Computed values

When an F atom (bonded to 2 Hf of the surface) of reacted HF (split into F (on Hf) and H (on Cl)) on chlorinated monoclinic HfO₂(1̄11) surface holding 6.9 bridging and 2.3 terminal Cl per nm² (surface concentration Γ = 0.76 nm⁻²) is calculated with HSE06 ΔSCF on r²SCAN+rVV10 geometries (remark: its lab check passed, but had no case like this; other products may be lower), the BE(F 1s) relative to E_vac of the surface prior to adsorption (single-line experimental calibration) is 691.17 eV.
When an F atom (bonded to W; one of 3 alike) of intact adsorbed WF6 on (1̄11)-oriented monoclinic ZrO₂ after surface hydroxylation (4.5 × 10¹⁴ OH/cm² in bridging sites) (surface concentration Γ = 0.75 nm⁻²) is calculated with PBEsol ΔSCF on r²SCAN+rVV10 geometries (remark: its lab check passed, but had no case like this; a bond of the surface opens; less sure, as electrons probably drifted into a level that the hole pulls down), the BE(F 1s) relative to E_vac of the surface prior to adsorption (single-line experimental calibration) is 689.90 eV.